* clean W(110), methoxo(methyl)bis(methylcyclopentadienyl)hafnium adsorbed on a full inhibitor layer of 3-hexyne (bound by hexyne → C6H9* + ½ H2; 3.4 per nm²), less one molecule per cell,, A = 1.48 nm² per cell: transition-state theory on r2SCAN+rVV10 (remark: not checked against measurements; with estimated vibrations) Arrhenius activation energy of molecular desorption (250 °C) 0.86 eV, log10 of the prefactor of molecular desorption in s⁻¹ (250 °C) 18.8, log10 of the rate constant of molecular desorption in s⁻¹ (150 °C) 8.5, log10 of the rate constant of molecular desorption in s⁻¹ (250 °C) 10.5, log10 of the rate constant of molecular desorption in s⁻¹ (350 °C) 11.8
* Cu (Fm-3m), solute Ru on the (100) surface, unreconstructed, with the step along [011], on the vicinal (9 -1 1) surface with terraces 11.4 Å wide, one Ru per 7.6 Å of step, relative to Ru in place of a top-layer Cu atom in the terrace's middle: r2SCAN+rVV10 on rescaled PBEsol geometries (remark: not checked against measurements; a single point with large forces left, so relaxing it would change the energy; relaxed with another moment than this method's) site energy (in place of a step-edge Cu atom) 0.12 eV, site energy (in place of a top-layer Cu atom at the step's foot) -0.33 eV, site energy (attached to the step as an adatom, with the extra Cu atom at the bulk's energy) 0.60 eV, site energy (as an adatom on the terrace, with the extra Cu atom at the bulk's energy) 1.22 eV
* Fe-doped Σ3 (111)[11̄0] symmetric tilt grain boundary in bcc Mo, A = 0.69 nm² per solute: r2SCAN (remark: this method missed its lab check) segregation energy from a substitutional site in bulk Mo (negative if bound) (most stable site) -0.83 eV
* one adsorbed Mo atom on an Al(110) substrate: transition-state theory on PBEsol with r2SCAN+rVV10's prefactor (remark: the same calculation in r2SCAN+rVV10 missed its lab check on barriers; the adatom is metastable, as it's lower once it enters or rearranges the surface; the prefactor is assumed, and may be tenfold off) rate per path of exchange with a surface atom (25 °C) 8.4e+10 s⁻¹, rate per path of exchange with a surface atom (100 °C) 1.9e+11 s⁻¹
* pseudomorphic Co on the bare Ti-face of TiN(111), θ = 2 ML: r2SCAN+rVV10 (remark: the slab's magnetism may be an artefact) work function 4.03 eV, shortest distance from the first layer to substrate Ti 2.61 Å, Bader charge per atom of the first layer -0.58 e, magnitude of the top layer's Hirshfeld spin moment per atom 2.17 μB, top layer's d-band centre relative to the Fermi level -1.97 eV
* TiN(111), with a full layer of NH in the places of the next N, band of the bend of NH bonded to three Ti (the highest in wavenumber of 3 such; 3 modes per cell), in-plane cell area of 0.9 nm²: rev-vdW-DF2 (remark: not checked against measurements; an idealized termination) infrared intensity (per cell, field normal to the surface) 0.0 km/mol
* α-quartz SiO₂ (P3₂21), substitutional phosphorus on the silicon site adjacent to a hydrogen interstitial defect, charge -1, spin 1/2, about C1 symmetry, nucleus: O with 2 Si at 1.61 Å, 3.78 Å from the atom with the most spin: HSE06 (remark: this charge is never the stable one) isotropic ¹⁷O hyperfine coupling a -5.55 MHz, axial ¹⁷O hyperfine coupling b (A∥ = a + 2b) -0.62 MHz, quadrupole coupling eQVzz/h of ¹⁷O -5.47 MHz, field-gradient asymmetry η 0.16, net spin on the atom (in its Voronoi cell) 0.014 electrons, net s spin on the atom (in its PAW sphere) 0.001 electrons
* theta-TaN (P-6m2): r2SCAN+SOC + Boltzmann transport (remark: the same calculation in r2SCAN missed its lab check) phonon-limited resistivity at 673 K (along a) 62.6 μΩ cm, phonon-limited resistivity at 673 K (along c) 69.8 μΩ cm, phonon-limited resistivity at 673 K (averaged over directions) 64.8 μΩ cm
* magnesium on gallium's site with extra hydrogen near the interface of amorphous SiO₂ on amorphous InGaZnO₄, model 2, 3.9 Å into the a-InGaZnO₄ from interface 1: HSE06 (remark: one site in one model) net spin moment (charge state +1) 1 μB, largest Hirshfeld spin of one atom, on O (charge state +1) 0.76 μB
* manganese–yttrium neutral-atom pair in isolation, lowest state found, impact parameter b = 0, vs. E_cm: scalar-relativistic MP2 (remark: not checked against measurements) distance of closest approach (at 100 eV) 0.999 Å, distance of closest approach (at 1000 eV) 0.582 Å, distance of closest approach (at 3000 eV) 0.4027 Å
* amorphous In-Zn-O with In:Zn = 1:3, In atom (with a share of the trapped electrons; neighbours O at 2.08, 2.16 and 2.20 Å; nearest metal Zn at 2.57 Å; 4.0 Å from the defect) at interstitial H (charge -1; as a hydroxyl; nearest metals Zn at 2.2 Å, Zn at 2.3 Å, Zn at 2.4 Å, Zn at 2.6 Å and In at 2.8 Å): LAK ΔSCF on r2SCAN geometries (remark: not checked against measurements; a learned potential made the glass; it may ionize in a larger cell; metals trap two of the electrons, and in HSE06 such forms are almost never as stable as charge +1; without the cell's charged background, about 0.2 eV higher per unit of positive charge) core-level In 3d binding-energy shift (relative to its element's mean in the defect-free film) -0.52 eV
* gaseous Rh(dmae)2, name: bis(2-dimethylaminoethoxo)rhodium: binary-encounter-Bethe (BEB) theory on Hartree-Fock orbitals with an ωB97M-V threshold (remark: not checked against measurements; Hartree-Fock's electronic state may differ from DFT's) total electron-impact ionization cross section at 8 eV 0.130 Å², total electron-impact ionization cross section at 10 eV 0.394 Å², total electron-impact ionization cross section at 12 eV 1.36 Å², total electron-impact ionization cross section at 15 eV 3.83 Å², total electron-impact ionization cross section at 20 eV 10.4 Å², total electron-impact ionization cross section at 30 eV 20.9 Å²
* WCl6 adsorbed on Ru(0001), with a quarter layer of O in hcp hollows (2×2), coverage 0.99 per nm², reacted: split into WCl4 (on O and Ru) and 2 × Cl (on Ru), 2 W-Cl bonds opened: rev-vdW-DF2 shortest bond from adsorbate W to surface Ru 2.54 Å
* amorphous oxide with a metal composition of In:Ga:Zn = 1:3:2, O atom (bonded to 3 Ga at 1.85 to 1.97 Å), pristine structure from quench run 3: r2SCAN (remark: such values missed their lab check; a learned potential made the glass) quadrupole coupling C_Q of ¹⁷O 5.57 MHz, field-gradient asymmetry η 0.50
* hydroxylated monoclinic ZrO₂(1̄11) with 4.5 bridging OH nm⁻², reaction MoOF4 → MoOF3* + F*, A = 1.33 nm², P = 10 Pa: transition-state theory on HSE06-D3(BJ)//r2SCAN+rVV10 (remark: r2SCAN+rVV10 missed its lab check on sticking probabilities; includes a rearrangement of the surface; the product can fall back, so it assumes a further step that takes 1 s; with estimated vibrations) log10 of the net rate per site in s⁻¹, ignoring competing reactions (150 °C) -15.6, log10 of the net rate per site in s⁻¹, ignoring competing reactions (250 °C) -12.7, log10 of the net rate per site in s⁻¹, ignoring competing reactions (350 °C) -10.7, log10 of the net rate per site in s⁻¹, ignoring competing reactions (450 °C) -9.2
* rutile TiO2 with 2 Al for Ti and 1 O vacancy in 16 formula units, lowest arrangement found, (110) film at +1% biaxial strain, space group Cm, the ideal rutile cell's axes a ≤ b, single domain at 0 K and fixed strain: LDA (remark: the same calculation in r2SCAN+rVV10 missed its lab check; the rutile cell can't hold a distortion that may lower it; for one orientation of the dopants; the cell is polar, so this may be a frozen ferroelectric's response; r2SCAN+rVV10 missed a lab check of how strain shifts anatase's soft mode; undoped rutile TiO2 comes out much too soft) polarization induced by 1 MV/cm (normal to the film, in the softer sense) 5.54 μC/cm², energy density stored at 1 MV/cm (normal to the film, in the softer sense) 2.72 J/cm³
* amorphous oxide with a metal composition of In:Ga:Zn = 10:1:1, O atom (bonded to 4 In at 2.09 to 2.25 Å), pristine structure from quench run 3: HSE06 on r2SCAN geometries (remark: such values missed their lab check; a learned potential made the glass) quadrupole coupling C_Q of ¹⁷O -2.98 MHz
* baddeleyite-type HfO₂, substitutional nitrogen on the oxygen site adjacent to a vacant oxygen site, charge 0, spin 1/2, on the O site with 4 Hf at a mean 2.20 Å and the O site with 3 Hf at a mean 2.08 Å, about C1 symmetry, nucleus: N with 4 Hf at 2.08 to 2.20 Å, part of the defect, 4.38 Å from the atom with the most spin: DD-PBE0 on HSE06 geometries isotropic ¹⁴N hyperfine coupling a 3.63 MHz, axial ¹⁴N hyperfine coupling b (A∥ = a + 2b) 1.83 MHz, net spin on the atom (in its Voronoi cell) 0.060 electrons
* amorphous In-Ga-O with In:Ga = 1:1, Ga atom (neighbours O at 1.84, 1.89, 1.95 and 1.97 Å; H at 1.64 Å; nearest metal Ga at 2.94 Å; 1.64 Å from the defect) at interstitial H (charge -1; as H on metal; nearest metals Ga at 1.6 Å, In at 1.8 Å, Ga at 3.3 Å, In at 3.3 Å and In at 3.5 Å): LAK on r2SCAN geometries (remark: such values missed their lab check; a learned potential made the glass; usually not the lowest form at this charge; includes a lasting rearrangement of the glass) quadrupole coupling C_Q of ⁷¹Ga 24.0 MHz, field-gradient asymmetry η 0.36
* aqueous conversion of [Nb(SO4)(OH)3(H2O)2] (distorted octahedral, singlet, ligand bound by 1 sulfuryl O) to [NbO(SO4)(OH)(H2O)3] (octahedral, singlet, ligand bound by 1 sulfuryl O), balanced by liquid water; ligand, in any protonation state: sulfate: r2SCAN-D4/SMD//B3LYP-D4 with no outer waters (remark: not checked against measurements) standard Gibbs energy change at 25 °C 12.1 kJ/mol
* reaction RhCp(CO)* → Rh(Cp)* + CO* on Al/Rh-terminated RhAl(110): r2SCAN+rVV10//rev-vdW-DF2 (remark: this method puts whole depositions too far uphill) reaction energy (each species adsorbed separately) -0.06 eV
* low-density non-crystalline InGaZnO₄ (mass density 5.24 g/cm³), O atom (bonded to 1 In, 1 Ga and 1 Zn; 2.47 Å from the defect) at interstitial H (charge +1; as a hydroxyl; nearest metals Ga at 2.4 Å, In at 2.6 Å, Zn at 3.2 Å, Zn at 3.4 Å and Ga at 3.8 Å): r2SCAN (remark: not checked against measurements; a learned potential made the glass; the structure isn't a minimum in HSE06; without the cell's charged background, about 0.2 eV higher per unit of positive charge; with the core hole its sign may differ) initial-state O 1s binding-energy shift (relative to its element's mean in the defect-free film) -0.07 eV, initial-state O 1s binding-energy shift (relative to the same atom without the defect) 0.00 eV
* the reaction Al(CH3)3Cl* → Al(CH3)2Cl* + CH3* on Al/Ni-terminated NiAl(110): rev-vdW-DF2 (remark: this method missed its lab check) activation barrier from the adsorbed reactant 0.25 eV
* aqueous [Ce(C₂H₃O₂)(H₂O)₇]²⁺ ion, tricapped trigonal prismatic, doublet, ligand bound by 2 carboxyl O; ligand, in any protonation state: acetate: B3LYP-D4/C-PCM with 12 explicit outer waters mean bond length from Ce to the ligand's carboxyl O 2.592 Å, mean bond length from Ce to water 2.626 Å, number of hydrogen bonds donated to the outer waters 12, number of hydrogen bonds accepted from the outer waters 5